Simulation summary

ωB97X-D3(BJ) run on the gas-phase ligand exchange Ti(N(CH3)2)2Cl2 + AlCl3 → Ti(N(CH3)2)Cl3 + Al(N(CH3)2)Cl2 finished: Ti-Cl distance (new bond in the first product) = 2.20 Å, Ti-Cl Mayer bond order (new bond in the first product) = 1.08, Hirshfeld charge on the Ti in the first product = 0.43 e, Al-N distance (new bond in the second product) = 1.75 Å, Al-N Mayer bond order (new bond in the second product) = 1.25, Hirshfeld charge on the Al in the second product = 0.55 e
PBEsol ΔSCF on HSE06 geometries run on Si(001) with an overlayer of Si₄O₅N₂, Si atom (bonded to 3 O at 1.62 to 1.68 Å and 1 N at 1.75 Å; 4.4 Å from the defect's centre; 2.8 Å into the amorphous Si4O5N2 from the other interface) at interstitial H (charge +1; 4.9 Å into the amorphous Si4O5N2 from the interface) in a stack (remark: atoms' shifts narrowly missed their lab check; one small model of the interface; the frozen core made Si's shifts 12% too large in test molecules; includes this model's interface dipole) finished: core-level Si 2p binding-energy shift (relative to the mean line inside the Si without the defect) = 4.25 eV, initial-state part of the Si 2p shift (relative to the mean line inside the Si without the defect) = 2.46 eV, final-state (screening) part of the Si 2p shift (relative to the mean line inside the Si without the defect) = 1.79 eV
harmonic transition-state theory on RPBE//rev-vdW-DF2 run on reaction Ru(cymene)(tmm)* → Ru(CH2C(CH)CH2)(cymene)* + H* on Ru(0001) precovered with 1.9 tmm per nm², 1.59 nm² cell, cymene: p-cymene, tmm: trimethylenemethane (remark: the barrier may be too low, as DFT didn't follow the whole path; may be too fast, as any rise to the separated fragments isn't counted; the reactant is unbound in this method, so this means little) finished: log10 of the forward rate constant in s⁻¹ (200 °C) = -4.6, log10 of the forward rate constant in s⁻¹ (300 °C) = -1.8, log10 of the forward rate constant in s⁻¹ (400 °C) = 0.3
rev-vdW-DF2//r2SCAN+rVV10 run on LaCl₃ surface with (101̄0) orientation, reaction La* + 3 Cl* + 3 HNMe2(g) → La vacancy + La(NMe2)3(g) + 3 HCl(g) at a top La atom (originally bonded to 8 Cl), lateral cell area of 1.96 nm² (remark: r2SCAN+rVV10 missed its lab check on which materials etch) finished: overall reaction energy per atom removed = 8.62 eV
rev-vdW-DF2 on r2SCAN+rVV10 geometries run on 1H-MoTe₂ monolayer, free-standing, with one top-side Te point vacancy and one Sn atom (remark: not checked against measurements; assumes that the spin changes freely) finished: barrier to pass through the sheet from where it lands (from above) = 4.29 eV, barrier to pass through the sheet from where it lands (from below) = 1.77 eV
r2SCAN meta-GGA run on amorphous In-Ga-Zn-O (In:Ga:Zn = 2:3:1), Zn atom (bonded to 4 O; to 5 O without the defect; 2.75 Å from the defect) at interstitial H (charge +1; as a hydroxyl; nearest metals Ga at 2.5 Å, Ga at 2.6 Å, Ga at 2.6 Å, Zn at 2.7 Å and In at 2.8 Å) (remark: such values missed their lab check; a learned potential made the glass) finished: quadrupole coupling C_Q of ⁶⁷Zn = 21.0 MHz, field-gradient asymmetry η = 0.69
binary-encounter-Bethe (BEB) theory on G0W0 levels//ωB97X-D3(BJ) run on gaseous Hf(SiH3)(OMe)3, name: trimethoxo(silyl)hafnium (remark: not checked against measurements) finished: total electron-impact ionization cross section at 10 eV = 0.337 Å², total electron-impact ionization cross section at 12 eV = 1.43 Å², total electron-impact ionization cross section at 15 eV = 4.17 Å², total electron-impact ionization cross section at 20 eV = 9.49 Å², total electron-impact ionization cross section at 30 eV = 16.9 Å², total electron-impact ionization cross section at 50 eV = 22.8 Å²
transition-state theory on RPBE//r2SCAN+rVV10 run on amorphous Si₃N₄ terminated with 4.3 F atoms and 4.3 NH groups per nm², etch step (*N)2(*NH)SiF + HF(g) + H2O(g) → (*N)(*NH)SiF2 + *NH + H2O(g) (HF breaking the Si-N back bond (to *N), with H2O as the proton's relay), fourfold-coordinated Si, initially 1.59 Å from F and 1.69/1.80/1.84 Å from its N neighbors, 1.80 Å bond dissociates, 1.16 nm² simulation cell (remark: r2SCAN+rVV10 missed its lab check on barriers; a lower path may exist; its edge-sharing tetrahedra may be unusually reactive; one patch of a glass that a learned potential made; one site of one small amorphous model; the surface is metastable, as it has a lower form) finished: log10 of the rate constant of crossing the barrier in s⁻¹ (from the adsorbed state, 25 °C) = -14.1, log10 of the rate constant of crossing the barrier in s⁻¹ (from the adsorbed state, 250 °C) = -3.1, log10 of the rate constant of crossing the barrier in s⁻¹ (from the adsorbed state, 600 °C) = 2.6
HSE06 on r2SCAN+rVV10 geometries run on antipolar orthorhombic (Pbca) Hf0.5Zr0.5O2 with Sc on 3.12% of the cation sites and P on 3.12% of the cation sites, stress-free, one quasi-random Hf15Zr15ScPO64 cell (remark: not checked against measurements) finished: highest filled level relative to the polar Pca21 phase's (aligned at the anions) = -0.02 eV, lowest empty level relative to the polar Pca21 phase's (aligned at the anions) = -0.08 eV
ωB97M-V/C-PCM//B3LYP-D4 run on F⁻-mediated splitting of Ga(OH)F(H₂O)-NHGa(OH)₂(H₂O) (GaN model cluster) at its Ga–N bond under aqueous conditions, microsolvated by 3 extra waters, 1 mol/L etchant, metal binds the entering ligand first (remark: this method missed its lab check; the metal has fewer neighbors than in many solids, so may react far more easily than its film; the metal may hold too few waters; ωB97M-V's barriers on metals are below measured ones; forms with a further bridge, which can be much lower, were left out) finished: Gibbs energy barrier at 25 °C (largest rise from the reactants or any minimum reached first) = 39.7 kJ/mol, log10 of the Eyring rate per bond in s⁻¹ (25 °C, 1 mol/L of etchant) = 5.8
ωB97M-V with measured sublimation enthalpies and rev-vdW-DF2's formation energy of the solid run on reaction Cu(hfac)(vtms)(g) + 2 Al(CH3CH(CH2)CH3)3(g) → CuAl2(s) + vtms(g) + 19/8 CH3C(CH2)CH3(g) + 13/2 CH2CCH2(g) + 2 H2O(g) + 6 HF(g), hfac: hexafluoroacetylacetonate, vtms: vinyltrimethylsilane, SiC5H12 (remark: this method missed its lab check) finished: reaction enthalpy at 298 K = 11.99 eV
r2SCAN meta-GGA run on A-type La₂O₃, N at the O position neighboring Si at the La position (NO–SiLa), charge +2, at a 4-fold site of O, C1 symmetry, local vibrational mode: the 3rd highest of 5 finished: share of the mode's kinetic energy (on an O 1.68 Å from the defect's Si) = 0.52, share of the mode's kinetic energy (on an O 1.65 Å from the defect's Si) = 0.13, share of the mode's kinetic energy (on an O 1.66 Å from the defect's Si) = 0.12, share of the mode's kinetic energy (on the defect's N) = 0.10, share of the mode's kinetic energy (on the defect's Si) = 0.10, share of the mode's kinetic energy (on an O 1.53 Å from the defect's N) = 0.02
ωB97X-D3(BJ) run on gas-phase reaction RuCp2 + Si(NH2)(OSiH3)3 → Ru(NH2)Cp + Si(OSiH3)3(cyclo[CHCHCHCHCH]), second reactant: a molecular model of an amino group on oxide; surface modeled: silicon oxynitride finished: reaction entropy at 298 K and 1 bar = 27.0 J/(mol K), zero-point contribution to the reaction enthalpy = -4.5 kJ/mol
TASK run on copper on the gallium site near the interface of a-Al₂O₃ on a-InGa₃Zn₂O₈, interface 1, depth 0.4 Å into a-InGa₃Zn₂O₈, 4 oxygen neighbors (remark: one site in one model; includes a wider rearrangement of the stack; not converged with the cell's size; its depth differs with its charge) finished: effective correlation energy U (charge +2) = 0.56 eV, effective correlation energy U (charge +1) = -2.16 eV
r2SCAN meta-GGA run on indium zinc oxide (amorphous, 1 In per 2 Zn), O atom (bonded to 1 In and 3 Zn; 3.35 Å from the defect) at an O vacancy (charge 0; the missing O was bonded to 2 In and 2 Zn; nearest metals In at 1.8 Å, Zn at 1.8 Å, Zn at 2.5 Å, In at 2.7 Å and Zn at 3.1 Å) (remark: not checked against measurements; a learned potential made the glass; with the core hole its sign may differ) finished: initial-state O 1s binding-energy shift (relative to its element's mean in the defect-free film) = 0.11 eV, initial-state O 1s binding-energy shift (relative to the same atom without the defect) = 0.05 eV
r2SCAN meta-GGA run on a-InGaZnO₄ (cooling rate 3 K/ps), O atom (bonded to 1 In, 1 Ga and 1 Zn; 3.85 Å from the defect) at interstitial H (charge -1; as a hydroxyl; nearest metals Zn at 2.5 Å, In at 2.5 Å, Zn at 2.5 Å, In at 2.6 Å and Zn at 2.6 Å) (remark: not checked against measurements; a learned potential made the glass; it may ionize in a larger cell; metals trap two of the electrons, and in HSE06 such forms are almost never as stable as charge +1; includes a lasting rearrangement of the glass; without the cell's charged background, about 0.2 eV higher per unit of positive charge; with the core hole its sign may differ) finished: initial-state O 1s binding-energy shift (relative to its element's mean in the defect-free film) = -0.26 eV, initial-state O 1s binding-energy shift (relative to the same atom without the defect) = -0.17 eV
r2SCAN meta-GGA run on β-Ga₂O₃ (space group C2/m), Be at the Ga position neighboring S at the O position (BeGa–SO), charge state +1, Ga site with 4 O neighbours at 1.84–1.87 Å and O site with 3 Ga neighbours at 1.84–1.94 Å (remark: such values missed their lab check) finished: initial-state O 1s binding-energy shift from the perfect crystal (one atom 3.9 Å from the defect's centre, the 3rd highest in value of 3 sorts there) = 0.17 eV, initial-state O 1s binding-energy shift from the perfect crystal (one atom 3.9 Å from the defect's centre, the 2nd highest in value of 3 sorts there) = 0.41 eV, initial-state O 1s binding-energy shift from the perfect crystal (one atom 3.9 Å from the defect's centre, the highest in value of 3 sorts there) = 0.56 eV, initial-state O 1s binding-energy shift from the perfect crystal (one atom 4.0 Å from the defect's centre) = 0.20 eV, initial-state O 1s binding-energy shift from the perfect crystal (one atom 4.1 Å from the defect's centre) = 0.74 eV, initial-state O 1s binding-energy shift from the perfect crystal (one atom 5.3 Å from the defect's centre) = 0.57 eV
HSE06 on r2SCAN geometries run on indium gallium oxide (amorphous, 1 In per 2 Ga), O atom (neighbours Ga at 1.83 Å (which has 4 O), Ga at 1.89 Å (4 O), Ga at 1.99 Å (5 O); 2.67 Å from the defect) at interstitial H (charge -1; as H on metal; nearest metals In at 1.8 Å, Ga at 1.9 Å, Ga at 2.6 Å, In at 2.7 Å and Ga at 3.2 Å) (remark: such values missed their lab check; a learned potential made the glass; usually not the lowest form at this charge) finished: quadrupole coupling C_Q of ¹⁷O = 6.38 MHz, field-gradient asymmetry η = 0.34
r2SCAN meta-GGA run on c-BN, Fe at the B position (FeB), spin-polarized, total moment 0 μB at charge state +1 and 1 μB at charge state 0, not the lowest-energy structure but a metastable one at charge state 0 (remark: this method missed its lab check) finished: transition level above valence band (+1/0) = 1.77 eV, transition level below conduction band (+1/0) = 3.22 eV
HSE06 on r2SCAN geometries run on GaN (space group P63mc), Zn on Ga's site at the threading mixed (a+c) dislocation, Burgers vector 1/3⟨11-23⟩, line along [0001], glide plane (1-100), lowest core structure found, one defect per 10.4 Å of line (remark: the same calculation in r2SCAN missed its lab check in Si; may not be converged with the cell's size) finished: binding energy to the dislocation (positive if they attract, charge -1) = 0.78 eV, binding energy to the dislocation (positive if they attract, charge +1) = 3.13 eV, binding energy to the dislocation (positive if they attract, charge 0) = 1.84 eV
PBE0-D3(BJ) on r2SCAN+rVV10 geometries run on a-MgSiO₃, one triplet O2 molecule, at one cell's bottleneck, in a ring of 3 Mg, 2 Si and 5 O atoms, centred 1.54 Å from the nearest atom of the undisturbed glass, closest contact O to Mg 1.97 Å (remark: not checked against measurements; a learned potential made the glass; bonds of the glass change; the search can miss sites where the gas takes an electron or reacts; the gas is partly an ion, which semilocal DFT favours; a lower path may be missing) finished: barrier to permeation (highest point of the easiest path through the glass, relative to the free gas) = 3.36 eV, barrier to diffusion (highest point of the easiest path through the glass, relative to the lowest site) = 3.13 eV
HISS run on wurtzite AlN (space group P6₃mc), Y at the Al position (YAl), total magnetic moment 1 μB for q = +1 and 0 μB for q = 0 finished: mass-weighted displacement ΔQ between the charge states (+1/0) = 1.74 amu^½ Å, largest displacement of an atom between the charge states (+1/0) = 0.16 Å
r2SCAN+rVV10 run on CF₄ on clean monoclinic HfO₂(001), molecular adsorbate, areal density 0.95 nm⁻² (remark: the surface is metastable, as it has a lower form) finished: deformation energy of the surface = 0.03 eV, deformation energy of the adsorbate = 0.06 eV, interaction energy of the deformed adsorbate and surface = -0.49 eV, nonlocal dispersion term of the adsorption energy = -0.22 eV, zero-point energy change on adsorption = 0.02 eV, highest harmonic wavenumber of the adsorbate = 1289 cm-1
RPBE ΔSCF on r2SCAN+rVV10 geometries run on bare Cu(111), surface Cu atom (bonded to 9 Cu, and to La of the adsorbate; level with the adsorbate-free surface's top heavy atom; one of 4 alike) beside reacted LaCp3 (split into C10H10La (on Cu) and C5H5 (on Cu)), coverage 1.14 per nm² (remark: its lab check passed, but had no case like this; other products may be lower) finished: core-level Cu 2p3/2 binding energy (from the Fermi level, calibrated to one measured line) = 932.63 eV, core-level Cu 2p3/2 binding-energy shift (relative to the substrate's own line) = -0.18 eV